Calculated properties

Zn₄NiPt₅ in P4/mmm, no. 123; DFT-PBEsol; density: 15.63 g cm⁻³; mean distance to the closest neighbouring atom: 2.637 angstrom; lattice parameter a: 2.802 angstrom; length of lattice vector c: 17.52 angstrom; ⟨d⟩ from the Zn site to its 12 NNs: 2.706 angstrom